Simulation summary

With Boltzmann equation in PET-MAD, on a structure that the potential relaxed and DFT didn't, we obtain for MgNiGe2O6 (R3) (temperature: 300) a coherence fraction κC/κL at 300 K (MLIP, BTE) of 5.27 %, a four-phonon scattering fraction for heat-carrying phonons at 300 K (BTE, MLIP) of 7.8 %, a Λ50 at 300 K (phonon BTE, MLIP) of 25.3 nm, an aa component of the lattice thermal conductivity tensor at 300 K (phonon Boltzmann equation, ML interatomic potential) of 8.81 W/(m K), a κL along b at 300 K (BTE, MLIP) of 8.81 W/(m K) and a c-axis lattice thermal conductivity at 300 K from the Boltzmann transport equation with a machine-learned potential of 7.34 W/(m K).

Calculations on Ba6Ga2O (P21/c, #14) with r²SCAN yield a crystal density of 4.67 g/cm^3, an E_compound − E_competing phases of 21 meV/atom, a crystal binding energy relative to isolated atoms of 3.13 eV per atom and a density of states at the Fermi energy of 0.76 per eV per atom.

Calculations on Tl2SmCl5 (Pnma) with r2SCAN+rVV10 yield a crystal density of 5.57 g/cm^3 and an E_compound − E_competing phases of -37 meV/atom.

Calculations on BaCoTeO6 (P312, #149) with r2SCAN+U yield a shear modulus of elasticity of 46 GPa and a Young's modulus of 120 GPa.